lone Al ad-atom on Pt(100)
functional: r2SCAN+rVV10
d<sub>TS</sub>(ad–Pt), shortest, lowest-barrier hop: 2.32 angstrom
saddle-point height over the outermost atom of the clean surface, lowest-energy hopping path: 1.85 angstrom
net Bader charge at the saddle point of the lowest-energy hopping path: 1.42 e
unsigned Hirshfeld spin moment of the adatom in the transition state for the easiest hop: 0.00 μB